First-principles data

At the RPBE ΔSCF on r²SCAN+rVV10 geometries level, a surface Ru atom (bonded to 3 H and 9 Ru, and to Si of the adsorbate; 0.1 Å above the adsorbate-free surface's top heavy atom) beside intact adsorbed SiH3(NMe2) on H_fcc/Ru(0001) at θ_H = 1 (areal coverage of 0.99 per square nanometer) (remark: its lab check passed, but had no case like this) shows a core-level Ru 3d5/2 binding energy (from the Fermi level, calibrated to one measured line) of 279.78 eV and a core-level Ru 3d5/2 binding-energy shift (relative to the substrate's own line) of -0.21 eV.